Calculated properties

With DFT-r2SCAN, we obtain for an O atom (bonded to 1 In, 1 Ga and 1 Zn; to 1 In, 1 Ga and 2 Zn without the defect; 1.73 Å from the defect) at interstitial H (charge -1; as a hydroxyl; nearest metals Zn at 2.4 Å, Zn at 2.4 Å, Zn at 2.5 Å, Zn at 2.5 Å and Ga at 2.6 Å) in low-density amorphous InGaZnO₄ (4.75 g/cm³) (remark: not checked against measurements; a learned potential made the glass; it may ionize in a larger cell; metals trap two of the electrons, and in HSE06 such forms are almost never as stable as charge +1; without the cell's charged background, about 0.2 eV higher per unit of positive charge; with the core hole its sign may differ) an initial-state oxygen 1s core-electron binding energy minus its mean value in the film without defects of -0.40 eV and an initial-state oxygen 1s core-electron binding energy minus that of the same atom without the defect of -0.99 eV.